Calculated properties

## Cs3Ce2AcTe6 (C2/m)
r2SCAN+rVV10 shifted to the HSE06 gap results
calculated onset above band gap: 1.30 eV
onset of direct absorption at 10 per μm: 3.98 eV
direct absorption at 589 nm: 0.00 per μm
efficiency of an ideal solar cell 0.5 μm thick by direct absorption: 2.4 %